Calculated properties

| Compound | Symmetry | Case | Functional | Result |
|---|---|---|---|---|
| tetragonal Ba<sub>2</sub>Pb<sub>4</sub>HfO<sub>8</sub> | I4/mmm | - | SG4 | V/N 18.5 Å3/atom |
| rhombohedral ZnSiCl<sub>6</sub> | R-3 | same cell size and shape as CdSiCl<sub>6</sub> | evGW0@r2SCAN | computed smallest valence-to-conduction band gap at the same k-point 4.572 eV |
| SrSe2 | C2/c | - | Hartree-Fock | V/N 33.1 Å3/atom |
| Ta3FePt | Cmme | - | MACE-MPA-0 (machine-learned potential) | V/N 16.3 Å3/atom |